1. Fe₃NiB₂ (iron nickel boride) (No. 42), (1 1 0)-oriented surface, 5.4 Å thick film: PBEsol mean nearest-neighbor separation 2.043 angstrom, film thickness measured between the outermost atomic centers 4.632 angstrom, shortest interatomic distance d_min 1.958 angstrom
2. Sb4S3Te3 (Cm), sheet, 1 layer: PBE+D3(BJ) mean nearest-neighbor separation 2.789 angstrom, vertical distance between the top and bottom atoms 7.292 angstrom, lattice constant a 4.050 angstrom, lattice parameter b 6.969 angstrom